Computed values

Q: What does r2SCAN+rVV10 give for Cd2HgSeTe2(116) surface in I-4m2, tetragonal?
A: The E_surf is 0.35 J m⁻².

Q: What does HSE06+D3 give for CdZn4S5 in P3m1?
A: The E_f is -0.90 eV/atom.

Q: What does r2SCAN give for Ca2LuO6Sb in R-3, rhombohedral?
A: The E_f is -2.93 eV/atom.

Task: estimate the r2SCAN+rVV10 result for Nd5Se4Tl in I4/m, tetragonal.
Answer: cell volume per atom 27.6 Å³ per atom

Task: estimate the r2SCAN result for Mn2RuV3 in P-3m1, trigonal.
Answer: cell volume per atom 13.5 Å³ per atom

Task: estimate the r2SCAN result for CaCu3Ni2 in P6/mmm, hexagonal.
Answer: cell volume per atom 14.0 Å³ per atom

Q: What does r2SCAN+rVV10 give for AlSbTeZn(11-20) surface in R3m, rhombohedral?
A: The electron affinity (semilocal DFT) is 3.52 eV and the VBM depth below vacuum (semi-local functional) is 5.15 eV.

Task: estimate the r2SCAN result for Cu2NiO2 in C2/c.
Answer: E_f -0.62 eV/atom